First-principles data

Compound; Space group; System; Method; Remark; Result
otherwise bare GaN(101̄0); -; "reaction Ga(CH3)2* → GaCH3* + CH3* (decomposition of an adsorbed fragment; the group's CH3 moves to a surface Ga atom that is three or more bonds from its site, and its Ga atom bonds to a surface N atom that is two bonds from its site) at two bonded surface atoms (Ga-H and N-Ga(CH3)2), 1.32 nm² cell"; ωB97M-V//r²SCAN+rVV10; not checked against measurements; "E_rxn -0.16 eV; ΔEr (product at best site found) -0.31 eV"
amorphous ternary oxide containing indium and zinc in a mole ratio of 1 to 2; -; O atom (bonded to 1 In and 3 Zn at 1.93 to 2.22 Å), defect-free, quenched sample 1; LAK on r²SCAN geometries; "such values missed their lab check; a learned potential made the glass"; oxygen-17 quadrupolar coupling C_Q 1.83 MHz
trisilylamine adsorbed on TiN(111), with a full layer of O in the places of the next N; -; coverage 1.08 per nm², intact; rev-vdW-DF2; "not checked against measurements; an idealized termination"; E_slab+ads − E_slab − E_ads,free -0.49 eV
isolated slab with 5 metal-atom layers built from bulk P42/nmc HfO₂ in the (101) orientation; -; indexed on a 3.6 × 3.6 × 5.2 Å cell, with 1 NH3 taken up on each face per 45 Å² cell; PBEsol on r²SCAN+rVV10 geometries; not checked against measurements; bulk energy of the parent phase with respect to monoclinic P21/c bulk 134.8 meV per cation
Hf₀.₅Zr₀.₅O₂ in the tetragonal P42/nmc structure with Mg replacing 6.25% of the cations, charge-balanced by vacancies on 3.12% of the O sites; -; clamped to the polar phase's (001) plane at +2% biaxial strain, in its own lowest orientation, one quasi-random Hf15Zr15Mg2O62 cell; r²SCAN+rVV10; the tetragonal cell is distorted, and is tetragonal only on average; "average transverse effective charge Z*T of Mg 2.26 e; average transverse effective charge Z*T of Hf 5.15 e; average transverse effective charge Z*T of Zr 5.27 e; average transverse effective charge Z*T of O -2.59 e"
B1 magnesium oxide; -; (B_{Mg}–B_{Mg}) defect complex, charge 0, C2 symmetry; DFT-r2SCAN; the structure may be metastable in r2SCAN; "shortest B–O bond length at the defect 1.492 angstrom; 2nd shortest B–O bond length at the defect 1.493 angstrom; net μ_spin 0 Bohr magnetons"
reaction SiH₃(NSi₂H₆)(g) + e⁻ → SiH₃⁺(g) + NSi₂H₆(g) + 2e⁻; -; -; PBE0-D3(BJ)//ωB97X-D3(BJ); not checked against measurements; thermochemical threshold at 0 K 12.67 eV
otherwise H-covered Si(001)-2×1; -; "reaction SiHCl(g) → SiHCl* (addition to dangling bonds; the Si atom bridges the two sites) at the two atoms of one dimer (bare Ge and bare Ge), 2.36 nm² cell"; r²SCAN+rVV10; "this method missed its lab check on barriers; a barrierless path may exist; other bonds change too"; reverse barrier 0.31 eV
amorphous SiO₂ surface bearing 4.1 OH groups per nm²; -; "reaction Ru(PhEt)(Et-chd) → Ru(PhEt)* + Et-chd (Ru(PhEt)(Et-chd) = (1-ethyl-1,4-cyclohexadiene)(ethylbenzene)ruthenium) at a full inhibitor layer of (dimethylamino)trimethylsilane (bound by SiMe3(NMe2) + H* → SiC3H9* + C2H7N; 2.8 per nm²), 1.45 nm² cell"; rev-vdW-DF2//r²SCAN+rVV10; "not checked against measurements; a higher saddle may lie on the way; crowded by its periodic images; from a constrained structure, not a true saddle; one patch of a glass that a learned potential made; the constraint may raise the top; the slab has a lower form; the top is only rough"; activation barrier from the adsorbed state 4.37 eV
low-density non-crystalline InGaZnO₄ (mass density 5.53 g/cm³); -; "Ga atom (neighbours O at 1.77, 1.77 and 1.80 Å; nearest metal In at 3.17 Å; 2.23 Å from the defect) at an O vacancy (charge +2; the missing O was bonded to 2 In, 1 Ga and 1 Zn; nearest metals Ga at 2.2 Å, In at 2.3 Å, In at 2.6 Å, Zn at 3.7 Å and Zn at 3.7 Å)"; DFT-r2SCAN; "not checked against measurements; a learned potential made the glass; includes a lasting rearrangement of the glass; without the cell's charged background, about 0.2 eV higher per unit of positive charge; with the core hole its sign may differ"; "Ga 1s XPS binding energy shift (initial-state approximation) referenced to the mean of all Ga sites in the defect-free film 0.97 eV; Ga 1s BE shift (initial state only, same atom, defective minus pristine) 1.02 eV"
an isolated pair of neutral Cl and La atoms; -; lowest electronic state found, relative to the separate atoms; scalar-relativistic Hartree-Fock; not checked against measurements; "interaction energy ΔE_int at 1.2 Å 83.15 eV; interaction energy ΔE_int at 1.3 Å 56.77 eV; interaction energy ΔE_int at 1.4 Å 38.29 eV; interaction energy ΔE_int at 1.5 Å 25.45 eV; interaction energy ΔE_int at 1.6 Å 16.52 eV; interaction energy ΔE_int at 1.8 Å 5.522 eV"
Ru(dmpd)2 adsorbed on Ru(0001); -; dmpd: 2,4-dimethylpentadienyl; rev-vdW-DF2; this method missed its lab check on binding energies; "Gibbs free energy change on adsorption (harmonic) at 200 °C and 10 Pa 0.19 eV; Gibbs free energy change on adsorption (harmonic) at 300 °C and 10 Pa 0.48 eV; Gibbs free energy change on adsorption (harmonic) at 400 °C and 10 Pa 0.76 eV"
amorphous In-Ga-Zn oxide (In:Ga:Zn = 3:1:2); -; "Zn atom (bonded to 4 O; 3.54 Å from the defect) at interstitial H (charge +1; as a hydroxyl; nearest metals In at 2.4 Å, In at 2.6 Å, In at 2.8 Å, In at 2.9 Å and In at 3.4 Å)"; DFT-r2SCAN; "not checked against measurements; a learned potential made the glass; without the cell's charged background, about 0.2 eV higher per unit of positive charge; with the core hole its sign may differ"; "Zn 1s XPS binding energy shift (initial-state approximation) referenced to the mean of all Zn sites in the defect-free film 0.14 eV; Zn 1s BE shift (initial state only, same atom, defective minus pristine) -0.05 eV"
bulk crystalline TiO₂; P42/mnm; etch reaction TiO2(s) + 4 Hacac(g) → Ti(acac)4(g) + 2 H2O(g); HSE06-D3(BJ)//r²SCAN+rVV10; only r2SCAN+rVV10 has a lab check's verdict; total reaction energy per atom removed 1.26 eV
GaN (wurtzite), Gd content 50% of cation sites; -; stress-free, one quasi-random Ga24Gd24N48 cell, lowest unconstrained path found for polarization reversal in 48 formula units; DFT (LDA); not checked against measurements; ferroelectric switching energy barrier 42.0 meV per formula unit
nucleophilic cleavage of the Si–Cl bond in SiH(SiH₃)₂–Cl (a cluster model for Si following a halogen etch) by the F⁻ anion in aqueous media; -; 3 further explicit waters, etchant at 1 mol/L, associative path; ωB97M-V/SMD//B3LYP-D4; this method missed its lab check; "reactant-complex free energy at 25 °C, referenced to the free reactants 31.2 kJ/mol; free energy ΔG of the reaction intermediate referenced to infinitely separated reactants (adduct, 25 °C) -31.6 kJ/mol; product-complex free energy at 25 °C, referenced to the free reactants -35.9 kJ/mol"